GdAu₃O₆ [Pmmn] was studied in HSE06 (remark: the magnetic order is undecided), where its largest site-resolved magnetic moment equals 6.89 μ_B, its saturation magnetisation μ_0M_s equals 0.56 T and its E(lowest non-FM order) − E(FM) equals 0.0 meV per magnetic atom.